* Σ3 (110) twist grain boundary in fcc Cu: r2SCAN + Landauer transport (remark: this method missed its lab check; a lower structure may exist) resistance-area product 0.117 fΩ m², mean electron reflectivity 12.1 %, Landauer conductance per unit area 1.031 ×10¹⁵ S/m²
* cubic diamond (carbon), F_i defect: DD-RSH-CAM (remark: a lower state may be missing; this method missed its lab check) maximum stable charge state 1 e, lowest stable defect charge state -1 e
* anatase TiO2 with 2 Sc for Ti and 1 W for Ti in 8 formula units, lowest arrangement found, stress-free, space group Cm, the ideal anatase cell's axes a ≤ b: LDA (remark: not checked against measurements) length of lattice vector a 3.789 Å, unit-cell dimension b 3.798 Å, c-axis lattice constant 9.704 Å, cell volume divided by the number of formula units 34.91 Å³, maximum angular distortion of the unit cell from 90° 0.2 degrees
* perovskite phase of BaZrO3, (001) film at +3% biaxial strain, space group Ima2, pseudocubic axes a ≤ b, single domain at 0 K and fixed strain: PBEsol (remark: not checked against measurements; functionals disagree on how polar it is; the cell is polar, so this may be a frozen ferroelectric's response) avg. static dielectric constant κ 130, static out-of-plane permittivity 40.6, static dielectric tensor component εaa 175, b-axis static k value 175, εc(0) 40.6
* bare C54-TiSi2(001), reaction Ru(tmm)(CO)3 → Ru(tmm)(CO)2* + CO* (Ru(tmm)(CO)3 = tricarbonyl(trimethylenemethane)ruthenium) at a full inhibitor layer of pyridine (bound by pyridine → C5H4N* + H*; 3.8 per nm²), 1.57 nm² cell: r2SCAN+rVV10 (remark: not checked against measurements; from a constrained structure, not a true saddle; the slab has a lower form; the top may be a constrained point on the way into the layer) energy of the transition state with respect to the separated reactants 1.75 eV, TS energy on the inhibited surface relative to that on the uninhibited surface, each at its best site 4.14 eV
* gas-phase Rh(CH2CHCH2)(CO)2 + SiH2Cl2 ligand-exchange product complex before dissociation into RhCl(CO)2 and SiH2ClCH2CHCH2, spin singlet: ωB97X-D3(BJ) Rh-C bond length (bond that breaks during the reaction) 2.27 Å, Mayer bond order of the reaction's scissile Rh–C bond 0.85, Si-Cl bond length (bond that breaks during the reaction) 3.87 Å, Mayer bond order of the reaction's scissile Si–Cl bond 0.00, separation of the rhodium and chlorine atoms between which the reaction forms a bond 2.33 Å, Rh–Cl Mayer BO (bond made in the reaction) 0.75
* bare AlN(10-10), surface N atom (bonded to 3 Al, and to C of the adsorbate; level with the adsorbate-free surface's top heavy atom) beside intact adsorbed C2H4, coverage 1.08 per nm²: r2SCAN ΔSCF on r2SCAN+rVV10 geometries (remark: its lab check passed, but had no case like this) N 1s binding energy (referenced to the vacuum level of the adsorbate-free surface, calibrated to one measured line) 401.55 eV, EB(N 1s) − EB(substrate N 1s) 0.44 eV, initial-state contribution to the substrate-referenced nitrogen 1s binding-energy shift 0.03 eV, N 1s final-state shift vs. the substrate line 0.41 eV
* N on O's site in amorphous InGaZnO4, at an O site originally bonded to Ga at 1.89 Å, Zn at 2.02 Å, In at 2.18 Å: HISS (remark: a learned potential made the glass; not checked against measurements, and a related check on crystals missed; one site in one model) energy of the oxygen vacancy filling reaction with half a molecule of N2 (defect charge 0 unfilled and -1 filled, Fermi level at the conduction band minimum, negative if favoured) -1.22 eV, energy of the oxygen vacancy filling reaction with half a molecule of N2 (defect charge +2 unfilled and -1 filled, Fermi level at the conduction band minimum, negative if favoured) -1.64 eV
* Zr5Ir3 intermetallic (space group P6_3/mcm), r2SCAN-optimized geometry: LAK + Boltzmann transport with a constant mean free path (remark: the same calculation in r2SCAN missed its lab check; so anisotropic that a polycrystal's value can lie far from the mean) low-field ordinary Hall constant at 295 K for a field applied along the a direction (positive if hole-like) -0.310 ×10⁻¹⁰ m³/C, ordinary weak-field Hall coefficient at 295 K with the field along the c axis (negative for electron-like carriers) -11.7 ×10⁻¹⁰ m³/C, orientationally averaged weak-field ordinary Hall coefficient at 295 K -4.12 ×10⁻¹⁰ m³/C
* Si(111), with one H on each top Si atom, reacted ClF3 (split into ClF (with no bond to the surface) and 2 × F (on Si)), coverage 0.87 per nm²: r2SCAN on r2SCAN+rVV10 geometries (remark: other products may be lower) ΔE_vac relative to the adsorbate-free surface 0.33 eV
* clean Si(001)-2×1, strained by +1.5% in its plane, reaction S (adatom) + Si (top layer) → S (top layer) + Si (adatom) (an adatom's exchange into the top layer), 2.44 nm² cell: r2SCAN+rVV10 (remark: not checked against measurements; a bare dimer is flat rather than buckled in some state; on this stretched face a flat dimer may be lower) reaction energy, E(products) − E(reactants) 1.21 eV, reaction energy to the product, at the best site found 0.90 eV
* the transition state of the gas-phase protolysis WOCl4 + (CH3)2NNH2 → WO(CH3N(CH3)NH)Cl3 + HCl, singlet path: ωB97X-D3(BJ) r_W–Cl (breaking bond) 2.81 Å, bond order (Mayer) of the W–Cl bond undergoing cleavage 0.38, r_H–N (breaking bond) 1.39 Å, bond order (Mayer) of the H–N bond undergoing cleavage 0.28, length of the forming W–N bond 2.07 Å, Mayer bond order of the developing tungsten–nitrogen bond 1.27
* amorphous In-Ga-Zn oxide (In:Ga:Zn = 2:1:3), O atom (bonded to 1 Ga and 3 Zn; 3.96 Å from the defect) at an O vacancy (charge +2; the missing O was bonded to 1 In and 2 Zn; nearest metals Zn at 2.2 Å, Zn at 2.3 Å, In at 2.4 Å, Zn at 3.1 Å and In at 3.1 Å): LAK on r2SCAN geometries (remark: such values missed their lab check; a learned potential made the glass) ¹⁷O quadrupolar coupling constant C_Q -3.65 MHz
* amorphous indium gallium zinc oxide with an atomic ratio of In:Ga:Zn = 3:1:2, hydroxyl's O at interstitial H (charge -1; with two electrons trapped on metals): HSE06 on r2SCAN geometries (remark: such values missed their lab check; a learned potential made the glass; most sites may ionize in a larger cell; some sites aren't minima in HSE06; some sites include a lasting rearrangement of the glass; most sites are probably less stable than at charge +1) mean absolute ¹⁷O NQCC (C_Q) of 20 oxygen sites 5.71 MHz, lowest absolute value of C_Q(¹⁷O) across 20 sites 4.28 MHz, unsigned ¹⁷O QCC (C_Q), max. over 20 sites 7.88 MHz, 1σ dispersion in the magnitude of C_Q (e²qQ/h) for ¹⁷O over 20 sites 0.77 MHz, unsigned ¹⁷O QCC (C_Q), avg. of the 6 O(2 In, 1 Zn) sites 5.56 MHz, unsigned ¹⁷O QCC (C_Q), avg. of the 3 O(1 In, 1 Ga) sites 7.07 MHz
* beta-gallium sesquioxide (space group C2/m), N_O defect, minimum-energy configuration at every charge state: DD-r2SCAN (remark: not checked against measurements) V_rel (q = +1, EF = VBM) 3.6 Å³, relaxation volume for q = +1, EF at the CBM 10.7 Å³, linear strain dependence of the formation energy under in-plane biaxial tension on (001), defect charge +1, Fermi level pinned at the valence band edge -201 meV/%, dE_f/dε (uniaxial stress ∥ [100], tensile ε > 0, q = +1, EF = E_VBM) -114 meV/%
* amorphous HfO2 surface with OH at an areal density of 6.7 nm⁻², F atom (bonded to Hf of the surface) of reacted ClF3 (split into ClF (with no bond to the surface) and 2 × F (on Hf)), adsorbate coverage of 0.84 per nm²: r2SCAN on r2SCAN+rVV10 geometries (remark: one small patch, and a learned potential made the glass; other products may be lower) ground-state partial charge on F from Bader analysis -0.70 e, QTAIM charge of F in the presence of the core hole, including the hole's charge 0.00 e, screening electrons gained by the adsorbate with the core hole (Bader count, which overstates charge transfer) 0.19
* non-crystalline Si3N4 with 4.3 surface NH2 and 4.3 surface NH per square nanometer, MoOF4 adsorbed, lateral cell area: 1.16 nm²: optB88-vdW//r2SCAN+rVV10 (remark: not checked against measurements; an electron probably moves on adsorption; one patch of a glass that a learned potential made; the slab has a lower form) energy of molecular adsorption, with negative values meaning bound -1.53 eV
* amorphous Ga-Zn-O with Ga:Zn = 1:1, Zn atom (neighbours O at 1.92, 1.98, 1.99 and 2.05 Å; H at 1.79 Å; nearest metal Ga at 2.96 Å; 1.79 Å from the defect) at interstitial H (charge 0; as H on metal; nearest metals Zn at 1.8 Å, Zn at 1.9 Å, Zn at 2.2 Å, Zn at 2.6 Å and Zn at 2.8 Å): LAK on r2SCAN geometries (remark: a learned potential made the glass; the structure isn't a minimum in HSE06; the isotropic part lacks core polarization; this form is never the stable one in HSE06) A_iso(⁶⁷Zn) -41.9 MHz, zinc-67 principal hyperfine parameter A of smallest magnitude -23.5 MHz, intermediate-magnitude principal value of the ⁶⁷Zn hyperfine tensor -42.1 MHz, largest-magnitude principal value of the ⁶⁷Zn hyperfine tensor -60.0 MHz
* GaN (wurtzite), In content 16.7% of cation sites, (0001)-oriented film at -2% biaxial strain, single Ga40In8N48 special quasirandom structure: PBEsol (remark: not checked against measurements) ε11^S (static, ⊥ c) 10.23, clamped static relative permittivity along the c axis 11.64
* amorphous indium gallium zinc oxide with an atomic ratio of In:Ga:Zn = 3:1:1, O atom (neighbours In at 2.01 Å (which has 5 O), In at 2.07 Å (5 O), In at 2.08 Å (6 O); 2.83 Å from the defect) at an O vacancy (charge 0; the missing O was bonded to 3 In; nearest metals In at 1.7 Å, In at 1.8 Å, In at 2.2 Å, In at 3.2 Å and Ga at 3.6 Å): LAK ΔSCF on r2SCAN geometries (remark: not checked against measurements; a learned potential made the glass) ΔBE(O 1s) relative to the O mean in the defect-free film -0.44 eV
* aqueous cleavage of the Ge-H bond of GeH(GeH3)2-H (a cluster model of germanium) by acid hydrolysis with H3O⁺, adduct-free direct pathway, 1 M etchant, 3 added explicit waters: r2SCAN-D4/SMD//B3LYP-D4 (remark: this method missed its lab check; the change with temperature is unreliable; ωB97M-V's barriers for Ge and SiGe are far above those from measured etch rates) log10 of the per-bond transition state theory rate in s⁻¹ at 80 °C in 1 M etchant -7.8, log10 of the per-bond transition state theory rate in s⁻¹ at 160 °C in 1 M etchant -5.5
* vacancy of Mo beside O on S's site in free-standing monolayer 2H-MoS2: rev-vdW-DF2 (remark: such values missed their lab check) (+/0) level relative to the valence band maximum -0.04 eV, donor ionization energy (+/0) 1.76 eV, vacuum-referenced (+1/0) charge transition level -6.20 eV, acceptor ionization energy (0/-) 0.99 eV, (0/-) level's depth below the conduction band minimum 0.73 eV, vacuum-referenced (0/-1) charge transition level -5.17 eV
* TiO2 in the rutile structure with Ga on 2 of the Ti sites and 1 O site left vacant in 8 formula units, lowest-energy configuration found, relaxed at zero stress, space group Cm, ideal rutile axes a ≤ b, single domain, clamped, 0 K: LDA (remark: the same calculation in r2SCAN+rVV10 missed its lab check; functionals disagree on whether it's polar; the cell is polar, so this may be a frozen ferroelectric's response; undoped rutile TiO2 comes out much too soft) differential permittivity along b averaged over fields from −1 to +1 MV/cm 98.9, change in b-axis polarization from 0 to 1 MV/cm, for the stiffer sign of the field 7.80 μC/cm2, stored energy density at 1 MV/cm along the b axis for the stiffer field polarity 3.44 J/cm³, field-induced polarization at 1 MV/cm along b in the softer sense 9.54 μC/cm2, energy-storage density W at E = 1 MV/cm (E ∥ b, softer polarity) 4.46 J/cm³
* amorphous indium gallium zinc oxide with an atomic ratio of In:Ga:Zn = 10:1:1, In atom (with a share of the trapped electrons; neighbours O at 2.06, 2.15, 2.30 and 2.40 Å; H at 1.75 Å; nearest metal Ga at 3.24 Å; 1.75 Å from the defect) at an O vacancy holding one H (charge -1; as H on metal; the missing O was bonded to 3 In; nearest metals Ga at 1.6 Å, In at 2.1 Å, In at 2.1 Å, In at 2.2 Å and In at 3.9 Å): r²SCAN (remark: a learned potential made the glass; it may ionize in a larger cell; metals trap two of the electrons, and in HSE06 such forms are almost never as stable as charge +1) sphere-projected s population difference for the same atom (defective minus defect-free) 0.11